{"formula": "Ba-Ag compound BaAg", "sg": "Pnma", "xc": "r2SCAN+rVV10, from the Fermi surface", "average plasma frequency [eV]": 2.52}
{"formula": "copper(I) arsenide", "sg": "Pm-3m", "xc": "r2SCAN, from the Fermi surface", "average plasma frequency [eV]": 7.54}
{"formula": "Sr-Pd-Tl compound SrPdTl2", "sg": "Cmcm", "xc": "r2SCAN, from the Fermi surface", "average plasma frequency [eV]": 4.45}
{"formula": "L10 MnPd", "sg": "P4/mmm", "xc": "r2SCAN, from the Fermi surface", "average plasma frequency [eV]": 2.79}
{"formula": "palladium indium selenide (Pd5InSe)", "sg": "P4/mmm", "xc": "r2SCAN+rVV10, from the Fermi surface", "average plasma frequency [eV]": 3.42}
{"formula": "SbTe2Se6", "sg": "C2/m", "xc": "r2SCAN+rVV10, from the Fermi surface", "average plasma frequency [eV]": 1.99}
{"formula": "platinum telluride (Pt3Te2)", "sg": "R32", "xc": "r2SCAN, from the Fermi surface", "average plasma frequency [eV]": 3.72}
{"formula": "Hf3GeC2", "sg": "P63/mmc", "xc": "r2SCAN, from the Fermi surface", "average plasma frequency [eV]": 4.93}
{"formula": "CaSn2Sb2", "sg": "R-3m", "xc": "r2SCAN+rVV10, from the Fermi surface", "average plasma frequency [eV]": 1.12}
{"formula": "Li-Ac-Bi compound LiAcBi", "sg": "P4/nmm", "xc": "r2SCAN+rVV10, from the Fermi surface", "average plasma frequency [eV]": 0.66}
{"formula": "V-Ir-Be compound VIrBe4", "sg": "P63mc", "xc": "r2SCAN, from the Fermi surface", "average plasma frequency [eV]": 2.86}
{"formula": "palladium indium germanide (Pd4InGe)", "sg": "Pnma", "xc": "r2SCAN, from the Fermi surface", "average plasma frequency [eV]": 4.95}